compound; symmetry; system; theory; remark; result
Co7Au; Fm-3m; -; SevenNet-0 (machine-learned potential); doubtful: the cell is unstable against strain in DFT; bulk elastic modulus 185 GPa
KBaP; F-43m; -; SCAN+rVV10; -; theoretical min. direct gap 1.508 eV
C5H5ClIN; P2_1/m; -1.5% uniaxial strain along [001]; BLYP+D3(BJ); -; theoretical min. direct gap 1.870 eV
stannite copper zinc germanium sulfide; -; +4.5% shear strain between [001] and [100]; SOGGA; -; median photon energy of the optical transitions 4.247 eV